α-Ta2C [P-3m1, trigonal]; optB88-vdW; density of states within about 0.4 eV of the Fermi level 0.280 states/eV per atom